DFT results

compound, space group, functional, B0 [GPa]
rhombohedral CuSc7S6, R-3, DFT (r2SCAN), 98
rhombohedral LiWO3, R3c, DFT (r2SCAN), 143